DFT results

DD-PBE0 on HSE06 geometries run on wurtzite aluminum nitride, Ge_Al–Hf_Al pair, charge +1, spin 1/2, about C1 symmetry, nucleus: N with 3 Al at 1.89 to 1.92 Å and 1 Ge at 1.91 Å, 1.91 Å from the atom with the most spin (remark: this charge is never the stable one) finished: ¹⁴N isotropic hyperfine coupling constant = 45.8 MHz, axial part b of the ¹⁴N hyperfine interaction (A∥ = a_iso + 2b) = 4.61 MHz, ¹⁴N NQCC = 1.78 MHz, Voronoi spin population of the atom = 0.102 electrons
DD-PBE0 on HSE06 geometries run on BN (F-43m), Mg on B's site next to Mg on B's site, charge 0, spin 1, about C2v symmetry, nucleus: N with 4 B at 1.53 to 1.58 Å, 4.83 Å from the atom with the most spin, mean of 2 alike (remark: probably depends on the cell's size) finished: ¹⁴N isotropic hyperfine coupling constant = 2.02 MHz, axial part b of the ¹⁴N hyperfine interaction (A∥ = a_iso + 2b) = 1.88 MHz, ¹⁴N NQCC = 0.27 MHz, Voronoi spin population of the atom = 0.060 electrons
HSE06 run on wurtzite GaN (P63mc), Cd on Ga's site next to interstitial Ga, charge +1, spin 1/2, about Cs symmetry, nucleus: N with 4 Ga at 1.94 to 1.95 Å, 4.88 Å from the atom with the most spin (remark: this charge is never the stable one) finished: ¹⁴N isotropic hyperfine coupling constant = 3.71 MHz, axial part b of the ¹⁴N hyperfine interaction (A∥ = a_iso + 2b) = 0.34 MHz, Voronoi spin population of the atom = 0.007 electrons, spin-up minus spin-down s occupation in the atom's PAW sphere = 0.001 electrons, atomic p spin population ρp (PAW sphere) = 0.004 electrons
r2SCAN on HSE06 geometries run on beta-Si3N4 (P63/m), interstitial Ag, charge 0, spin 1/2, about C3h symmetry, nucleus: N with 3 Si at 1.75 to 1.77 Å and 1 Ag at 2.53 Å, 2.53 Å from the atom with the most spin, mean of 3 alike (remark: in a test radical the isotropic part was over 25% off the all-electron value) finished: ¹⁴N isotropic hyperfine coupling constant = 15.5 MHz, axial part b of the ¹⁴N hyperfine interaction (A∥ = a_iso + 2b) = 3.05 MHz